First-principles data

When tetragonal Co₄In₃Ge (space group P4/mmm) (at 10 GPa) is calculated with r²SCAN, the density of states within about 0.2 eV of the Fermi level is 0.416 states/eV per atom, the spin polarisation near the Fermi level is 8.28 % and the largest spin moment on one atom is 0.746 μB.

When CuAl (space group P-6m2) is calculated with N12 (remark: doubtful: it relaxed to a cell whose proportions differ from the given one's by over 8%), the density of states within about 0.2 eV of the Fermi level is 0.227 states/eV per atom, the mean Fermi velocity is 12.86 10⁵ m/s and the energy relative to the Cmcm structure is 215.7 meV/atom.

We ran BEEF-vdW on hexagonal ordered Ti₂Sn₀.₅Si₀.₅N (space group P-6m2) and found that its density of states within about 0.2 eV of the Fermi level is 0.612 states/eV per atom.

When tetragonal CaCoNiGe₂ (space group P4₂/mmc) is calculated with HSE12, the density of states within about 0.2 eV of the Fermi level is 0.342 states/eV per atom, the spin polarisation near the Fermi level is 4.94 % and the largest spin moment on one atom is 1.823 μB.